{"formula": "C_Si defect near the polar-face SiO2/4H-SiC interface", "case": "1.3 Å into the amorphous SiO2 from interface 2, the C face, (000-1), of 4H-SiC against SiO2, at a site bonded to 4 O", "xc": "HSE06", "remark": "one site in one model; a metastable level; this method missed its lab check; includes rebonding", "Franck–Condon level for +2 → +1 above the valence band top of 4H-SiC [eV]": 1.16, "Franck-Condon relaxation energy in charge state +1 after the vertical transition from +2 [eV]": 1.06, "mass-weighted atomic displacement on charge capture or emission, ΔQ (+2/+1) [amu^½ Å]": 8.8}